DFT results

r²SCAN predicts that CoPd2S4 [Imma] has a mean Bader basin volume (Co) of 9.2 Å³, a mean Bader basin volume (Pd) of 16.9 Å³ and a mean Bader basin volume (S) of 18.6 Å³.
r²SCAN gives Sr2Mg [I4/mmm] a mean Bader basin volume (Sr) of 33.7 Å³ and a mean Bader basin volume (Mg) of 63.0 Å³.
r2SCAN+U predicts that NiFeSnO4 [Imma] has a mean Bader basin volume (Ni) of 8.8 Å³, a mean Bader basin volume (Fe) of 12.0 Å³, a mean Bader basin volume (Sn) of 9.9 Å³ and a mean Bader basin volume (O) of 12.7 Å³.
r²SCAN gives Li2Ag2Cl5 [Ima2] a mean Bader basin volume (Li) of 3.8 Å³, a mean Bader basin volume (Ag) of 20.6 Å³ and a mean Bader basin volume (Cl) of 32.0 Å³.
r²SCAN gives BaZnSn4 [Cmcm] a mean Bader basin volume (Ba) of 29.2 Å³, a mean Bader basin volume (Zn) of 20.9 Å³ and a mean Bader basin volume (Sn) of 32.1 Å³.
r2SCAN+rVV10 gives Bi3SbS6 [P21/m] a mean Bader basin volume (Bi) of 22.4 Å³, a mean Bader basin volume (Sb) of 22.3 Å³ and a mean Bader basin volume (S) of 28.3 Å³.
r²SCAN gives CuGaCrSe4 [P4122] a mean Bader basin volume (Cu) of 15.0 Å³, a mean Bader basin volume (Ga) of 12.0 Å³, a mean Bader basin volume (Cr) of 10.6 Å³ and a mean Bader basin volume (Se) of 26.6 Å³.
r²SCAN predicts that Ta2MnPd9 [P4/mmm] has a mean Bader basin volume (Ta) of 12.9 Å³, a mean Bader basin volume (Mn) of 11.4 Å³ and a mean Bader basin volume (Pd) of 16.1 Å³.